Simulation summary

bare a-InGaZnO4, O atom (bonded to H and C; donating an H bond to O) of intact adsorbed acetic acid, adsorbate coverage of 0.86 per nm² / r2SCAN ΔSCF on r2SCAN+rVV10 geometries (remark: not checked against measurements; one small patch, and a learned potential made the glass; at best metastable, as a reacted form is lower) / O 1s core-level shift with respect to the O atom bound to H and C in gaseous AcOH -1.50 eV / initial-state part of the O 1s shift (relative to O bonded to H and C in gaseous AcOH) 0.30 eV / final-state (screening) part of the O 1s shift (relative to O bonded to H and C in gaseous AcOH) -1.80 eV
α-cristobalite SiO2(101) with 4.9 single silanols per nm², O atom (in a molecule with no bond to the surface; bonded to C; accepting 2 H bonds from O) of intact adsorbed butanal, coverage 0.61 per nm² / PBEsol ΔSCF on r2SCAN+rVV10 geometries (remark: not checked against measurements; at best metastable, as a reacted form is lower) / core-level O 1s binding-energy shift (relative to O bonded to C in gaseous butanal) 0.50 eV